AM05 run on ScNbMnFe (P4₂/mmc), +4.5% biaxial strain in (001), no Poisson relaxation finished: computed band gap Eg = 0.00 eV
PET-OMAD-S (machine-learned potential) run on Ru₅InAl₄ (P4/mmm) finished: C44 = 117.6 GPa, Poisson's ratio from the Hill-averaged bulk and shear moduli = 0.297, longitudinal sound velocity vl (polycrystalline) = 6.054 km/s, aggregate shear-wave velocity VS = 3.251 km/s, Debye temperature from elastic constants = 450.8 K
DFT-r2SCAN run on Y₄Ag₂ZnGa (R3̄m), strained +3.38% in shear between [11̄00] and [112̄0] finished: mean density of states in a window of roughly ±0.2 eV centred on EF = 0.642 states/eV per atom, E_strained − E_unstrained = 2.774 meV per atom, τ = 1.129 GPa
N12-SX run on Pb₂HgSnSe₂S₂ (Pm) finished: computed band gap Eg = 0.00 eV
EAM (force field) run on Co₃Pt₂Pd₅ (P4/mmm) (remark: without LO-TO splitting) finished: ω_max(Γ) = 252 1/cm
DFT-PBEsol run on HgMg2ZnTe4 (Pmm2) finished: formation enthalpy = -0.54 eV/atom
DFT-PBEsol run on silver indium telluride (AgInTe₂) (Pna2₁) finished: computed band gap Eg = 0.16 eV [observed: AgInTe2 (I-42d): band gap = 1.0 eV (bulk)]
PBEsol+DMFT run on Zr₃Ti₂VNi₂ (C2) finished: largest long-lived d-shell local moment in the paramagnetic state = 0.845 μB, largest equal-time local magnetic moment of any d shell = 2.122 μB, effective mass enhancement = 1.329
DFT (LDA) run on L12 FePd3 (Pm-3m), -1.6% uniaxial strain along [110] finished: mean density of states in a window of roughly ±0.2 eV centred on EF = 1.039 states/eV per atom, ⟨vF⟩ = 2.546 10⁵ m/s, spin polarization near the Fermi level = -55.06 %, max. atomic spin moment ms = 3.210 μB, E_strained − E_unstrained = 2.954 meV per atom, uniaxial stress σ (positive in tension) = -4.348 GPa [observed: unstrained FePd3 (Cu3Au (L1_2) type, ordered, Pm-3m): ordered moment = 3 μB (for Fe, extrapolated to 0 K, neutron diffraction and magnetization)]
DFT (LDA) run on Ag₃In₂Sn₃ (R3̄m) (remark: without LO-TO splitting) finished: ω_max(Γ) = 201 1/cm
DFT (LDA) run on Cu₂MnAlO₄ (P3̄m1) (remark: doubtful: it includes the strain energy of another functional's geometry) finished: formation enthalpy = -1.87 eV/atom
DFT-HSE06 run on MnAsS₄ (C2/m), 120° magnetic spiral finished: max. atomic spin moment ms = 3.138 μB
TM run on MgZn2HgS4 (I-4) (remark: doubtful: it includes the strain energy of another functional's geometry) finished: formation enthalpy = -0.78 eV/atom
DFT-PBEsol run on Sn₃Zn₂SeTe₄ (R3m) finished: mean atomic volume = 26.5 A^3/atom
DFT-r2SCAN run on InGa₂Sb₃ (Imm2), fixed InAl₂Sb₃ cell (remark: doubtful: the gap is so narrow that the bands may be crossed or inverted) finished: computed band gap Eg = 0.08 eV
DFT-PBEsol run on Fe3TlCd2 (P4/mmm) finished: bulk modulus B0 = 108 GPa
r2SCAN+rVV10 run on SiSb2Te4 (R-3m), R-3m order with 20% unlike pairs finished: formation enthalpy = 0.01 eV/atom
PET-OMAD-S (machine-learned potential) run on CsRb₃Mg₂Sn₂ (Pm) finished: G_VRH = 7.00 GPa, E_Hill = 17.64 GPa, Poisson's ratio from the Hill-averaged bulk and shear moduli = 0.259, longitudinal sound velocity vl (polycrystalline) = 2.556 km/s, aggregate shear-wave velocity VS = 1.457 km/s, Debye temperature from elastic constants = 138.2 K
PBEsol+DMFT run on Fe₄Pt₄Ni (I4/mmm) finished: largest long-lived d-shell local moment in the paramagnetic state = 2.448 μB, largest equal-time local magnetic moment of any d shell = 2.737 μB
DFT-r2SCAN run on monoclinic BaBiO3 (C2/m), -1.5% biaxial strain in the (001) plane finished: computed band gap Eg = 0.30 eV
MACE-MPA-0 (machine-learned potential) run on L12 Fe₃Ge, uniaxial strain ε = -1% along [001] finished: E_strained − E_unstrained = 0.306 meV per atom, uniaxial stress σ (positive in tension) = -0.766 GPa
SevenNet-0+D3(BJ) (machine-learned potential) run on RbAgSiBr₆ (P312) finished: mean atomic volume = 33.1 A^3/atom
DFT-PBEsol run on SrGe₂Se₃ (Immm) finished: mean atomic volume = 24.6 A^3/atom
SG4 run on Ti₆Ga₂Se (Fm3̄m) finished: lowest Γ-point phonon frequency excluding acoustic modes (imaginary reported as negative) = 95.26 1/cm